Computed values

Q: What does DFT (PBE) give for Mg2 O6 Si1 Zr1 (R3) (remark: without LO-TO splitting)?
A: The highest Γ-point phonon frequency is 690 cm⁻¹.